| formula | space group | method | result |
|---|---|---|---|
| V2Mo2O11 | C2 | derived from perturbation theory for the dielectric response (r2SCAN) | refractive index for light polarised along the slowest principal axis 2.60; largest principal value of Z*(Mo) 10.58 e |
| Ba2HgAs2 | Cmc21 | r2SCAN+rVV10 | volume 32.2 Å^3/atom |